Calculated properties

r²SCAN gives SrBi2O3(TeO3) (R3, No. 146) a square root of the per-axis mean-square displacement (MSD) of Sr at 0 K of 0.043 angstrom, a square root of the per-axis mean-square displacement (MSD) of Bi at 0 K of 0.033 angstrom, a square root of the per-axis mean-square displacement (MSD) of Te at 0 K of 0.037 angstrom and a square root of the per-axis mean-square displacement (MSD) of O at 0 K of 0.069 angstrom.